DFT results

Task: estimate the RPBE result for a (110)-oriented surface of Mn4Ni5Sb4 (P-43m).
Answer: adsorption energy of intact CO (RPBE) -1.39 eV